RbTlO (rubidium thallium oxide) in P4/nmm, No. 129 was studied in PBE0@PBE, where its calculated band gap equals 1.86 eV.

MoSeTe in P-6m2, No. 187 was studied in revPBE, where its calculated band gap equals 0.57 eV.